formula, space group, system, theory, "migration barrier for O by vacancies along the easiest path, by HSE06 [eV]"
Y2CdWO7, Cmcm, "ion: O, by: vacancy, directions: 1", "a search for hops corrected in HSE06 (with a learned potential, which alone relaxed some or all structures)", 1.81